Calculated properties

| compound | space group | theory | εs |
|---|---|---|---|
| ordered Sc2Si1.5Ge0.5O7 | Pm, monoclinic | r2SCAN | 13 |